Calculated properties

crystal & case & functional & remark & result \\
\hline
Si(100)-(2×1):H with one H bonded to each Si of every dimer & band of the bend of SiH bonded to three Si (4 modes per cell) at the reacting site after the step Si-H* + Hf(NEt2)4 → Si-Hf(NEt2)3* + HNEt2, 1.2 nm² cell & DFT-PBEsol & not checked against measurements; the product may have lower forms; rough, from few k-points & in-plane IR intensity per cell (x + y) 1100 km/mol \\
clean α-Al$_{2}$O$_{3}$(0001) surface & band of the antisymmetric deformation of CH3 bonded to N (mixed with the umbrella of CH3 bonded to N; 8 modes per cell) at the reacting site after the step SiMe2(NMe2)2 → SiMe2(NMe2)* + NMe2*, 1.4 nm² cell & DFT-PBEsol & not checked against measurements; other bonds also changed, which the equation doesn't show; the product may have lower forms; rough, from few k-points & in-plane IR intensity per cell (x + y) 88 km/mol \\
β-Si$_{3}$N$_{4}$(0001) with surface densities of 6.0 nm⁻² for NH$_{2}$ and 6.0 nm⁻² for NH & band of the N-H stretch of weakly hydrogen-bonded NH bonded to two Si (one mode per cell) at the reacting site before the step N-H* + Ru(EtCp)(dmpd) → N-Ru(EtCp)* + Hdmpd (dmpd = 2,4-dimethylpentadienyl), 1.5 nm² cell & rev-vdW-DF2 & not checked against measurements & infrared intensity per cell for polarization perpendicular to the surface 12 km/mol \\
a-InGaZnO$_{4}$ surface at a coverage of 6.9 OH/nm² & band of the Si-Cl stretch of Cl bonded to Si (mixed with the skeletal bend at Si bonded to Cl, two O and Si; the lower in wavenumber of 2 such; one mode per cell) at the reacting site after the step O-H* + O-Si(SiCl3)Cl2* → (O)2Si(SiCl3)Cl* + HCl (earlier: Si2Cl6 binds at O-H and loses Cl as HCl; SiCl3 = trichlorosilyl), 1.2 nm² cell & rev-vdW-DF2 & not checked against measurements; one small patch, and a learned potential made the glass; the product may have lower forms & infrared intensity per cell for polarization perpendicular to the surface 0.2 km/mol \\
α-cristobalite SiO2(101) with 4.9 single silanols per nm² & band of the wag of SiH2 bonded to I and O (mixed with the bend of OH bonded to Si; one mode per cell) at the reacting site before the step O-SiH2I* + H2O → O-SiH2(OH)* + HI (earlier: SiH2I2 binds at O-H and loses I as HI), 1.6 nm² cell & r²SCAN+rVV10 & not checked against measurements & infrared intensity per cell for polarization perpendicular to the surface 41 km/mol \\
Ru(0001) with a (2×2) O adlayer at quarter-monolayer coverage in hcp hollows & band of the Hf-N stretch of N bonded to two C, Hf and Ru (mixed with the skeletal bend at N bonded to two C, Hf and Ru; one mode per cell) at the reacting site after the step Hf(NMe2)4 → Hf(NMe2)3* + NMe2*, 1.0 nm² cell & r²SCAN+rVV10 & not checked against measurements; the product may have lower forms & infrared intensity per cell for polarization perpendicular to the surface 3.2 km/mol \\
bare Mo(110) & band of the skeletal bend at N bonded to two C and two Mo (the higher in wavenumber of 2 such; one mode per cell) at the reacting site after the step NMe2* → MeN=CH2* + H* (earlier: NMe2 is adsorbed alone), 1.1 nm² cell & r²SCAN+rVV10 & not checked against measurements; the product may have lower forms & infrared intensity per cell for polarization perpendicular to the surface 0.0 km/mol \\
hydroxylated monoclinic ZrO2(001), with 7.5 bridging OH per nm² & band of the O-H stretch of hydrogen-bonded OH bonded to two Zr (the lower in wavenumber of 2 such; one mode per cell) at the reacting site after the step O-H* + MoO2Cl2 → O-MoO2Cl* + HCl, 1.1 nm² cell & r²SCAN+rVV10 & not checked against measurements; the product may have lower forms & infrared intensity per cell for polarization perpendicular to the surface 2.1 km/mol \\
bare Al(111) & band of the antisymmetric C-H stretch of CH3 bonded to Si (6 modes per cell) at the reacting site before the step SiMe3* → SiMe2* + Me* (earlier: SiMe3(NMe2) dissociates at its bond to NMe2), 1.1 nm² cell & r²SCAN+rVV10 & not checked against measurements & infrared intensity per cell for polarization perpendicular to the surface 28 km/mol \\
clean wurtzite ZnO(10$\bar{1}$0) & band of the antisymmetric Zn-O stretch of O bonded to Mo and three Zn (the lower in wavenumber of 2 such; one mode per cell) at the reacting site after the step MoO2Cl2 → MoO2Cl* + Cl*, 1.3 nm² cell & DFT-PBEsol & not checked against measurements; the product may have lower forms; less sure, as it couples to atoms that were held & infrared intensity per cell for polarization perpendicular to the surface 0.0 km/mol \\
bare tungsten (110) substrate & band of the W-O stretch of O bonded to C and W (mixed with the symmetric W-C stretch of C bonded to Mo, O and three W; 2 modes per cell) at the reacting site after the step Mo(CO)6 → Mo(CO)5* + CO*, 1.1 nm² cell & DFT-PBEsol & not checked against measurements; the product may have lower forms & infrared intensity per cell for polarization perpendicular to the surface 0.2 km/mol \\
Ir(111) + 1/4 ML O (fcc hollows, 2×2) & band of the C-C stretch of CH bonded to two C and Ru (the lower in wavenumber of 2 such; 2 modes per cell) at the reacting site after the step RuCp2 → C10H9Ru* + H* (RuCp2 dissociates at a C-H bond of a ring), 1.0 nm² cell & r²SCAN+rVV10 & not checked against measurements; the product may have lower forms & infrared intensity per cell for polarization perpendicular to the surface 0.6 km/mol \\
aminated monoclinic HfO$_{2}$(001) with 3.8 bridging NH$_{2}$ and 3.8 bridging OH per nm² & band of the bend of OH bonded to two Hf (the lower in wavenumber of 2 such; 3 modes per cell) at the reacting site before the step N-H* + HfCl4 → N-HfCl3* + HCl, 1.1 nm² cell & DFT-PBEsol & not checked against measurements & infrared intensity per cell for polarization perpendicular to the surface 39 km/mol \\
bare Cu(111) & band of the antisymmetric deformation of CH3 bonded to N (the higher in wavenumber of 2 such; 2 modes per cell) at the reacting site after the step SiMe3(NMe2) → SiMe3* + NMe2*, 0.9 nm² cell & r²SCAN+rVV10 & not checked against measurements; the product may have lower forms & infrared intensity per cell for polarization perpendicular to the surface 2.9 km/mol \\
clean Si0.75Ge0.25(001)-2×1 & band of the bend of SiH bonded to three Si (2 modes per cell) at the reacting site after the step AsH3(g) → AsH2* + H* (at the two atoms of one dimer (bare Si and bare Si)), 2.4 nm² cell & DFT-PBEsol & not checked against measurements; the product may have lower forms & infrared intensity per cell for polarization perpendicular to the surface 0.1 km/mol \\
bare rhodium (111) substrate & band of the antisymmetric deformation of CH3 bonded to Al and Rh (the lower in wavenumber of 2 such; one mode per cell) at the reacting site before the step Cl* + AlMe2* → AlMe2Cl (earlier: AlMe2Cl monomer dissociates at its bond to Cl), 1.0 nm² cell & r²SCAN+rVV10 & not checked against measurements & infrared intensity per cell for polarization perpendicular to the surface 0.0 km/mol \\